transition-state theory on r2SCAN+rVV10 run on otherwise Cl-covered Si(001)-2×1, reaction SiH3CH3(g) → SiH3* + CH3* (dissociative adsorption) at the two atoms of one dimer (bare Si and bare Si), 2.36 nm² cell (remark: this method missed its lab check on barriers; a higher saddle may lie on the way) finished: log10 of the reaction rate per free site (s⁻¹) from the gas phase at 1 Torr and 400 °C = -2.8, log10 of the reaction rate per free site (s⁻¹) from the gas phase at 1 Torr and 600 °C = -1.7, log10 of the reaction rate per free site (s⁻¹) from the gas phase at 1 Torr and 800 °C = -1.0, log10 of the reaction rate per free site (s⁻¹) from the gas phase at 1 Torr and 1000 °C = -0.5, lg(k/s⁻¹) for passage over the barrier from the adsorbed state at 400 °C = 2.7, lg(k/s⁻¹) for passage over the barrier from the adsorbed state at 600 °C = 4.8
transition-state theory on RPBE//r2SCAN+rVV10 run on F-covered α-cristobalite SiO₂(101), 4.9 F per nm², etch step F2(g) → 2 F (near the surface, with no covalent bond to it), with none of the surface's bonds parted, where F isn't free, but shares its unpaired electron with O, 2.0 Å away (the first reaction of F2 near the Si-O back bond of (*O)SiF3; once the site has reacted with 2 HF), 1.63 nm² surface cell (remark: r2SCAN+rVV10 missed its lab check on barriers; a spin crossing wasn't calculated; another bond may react more easily; its electronic state is in doubt) finished: log10 of the reaction rate per free site (s⁻¹) from the gas at 1 Torr and 25 °C = -21.9, log10 of the reaction rate per free site (s⁻¹) from the gas at 1 Torr and 250 °C = -11.2, log10 of the reaction rate per free site (s⁻¹) from the gas at 1 Torr and 600 °C = -5.3